Calculated properties

* wurtzite GaN (P63mc), Li on Ga's site next to Si on Ga's site, charge 0, spin 1/2, about Cs symmetry, nucleus: Si with 4 N at 1.73 to 1.79 Å, part of the defect, 5.13 Å from the atom with the most spin: hybrid DFT (HSE06) (remark: the isotropic part lacks core polarization) principal ²⁹Si hyperfine value (smallest in size) 0.01 MHz, principal ²⁹Si hyperfine value (middle in size) -0.09 MHz, principal ²⁹Si hyperfine value (largest in size) -0.49 MHz